Simulation summary

r2SCAN+rVV10 predicts that C₉H₁₅F₃O₃ in P6₃ has a principal EFG component Vzz at the O site of -19.1 ×10²¹ V/m², a η of the EFG at O of 0.94, an O NQCC (absolute value) of 11.8 MHz, a highest NQR transition frequency for O of 3.16 MHz, a principal EFG component Vzz at the F site of 27.9 ×10²¹ V/m² and a η of the EFG at F of 0.01.